Computed values

Crystal, Space group, Case, Method, Specific surface energy [J/m^2]
quadruple perovskite BiCu3Mn4O12 (310) surface, -, -, r2SCAN, 1.33
rhombohedral SrAl2Sb2O7 (11-20) surface, R-3, -, r2SCAN, 0.94
ScAl3N4, Cm, (10-1) surface, r2SCAN, 1.94
Na2BaMg(PO4)2, P-3, (11-24) surface, r2SCAN, 0.84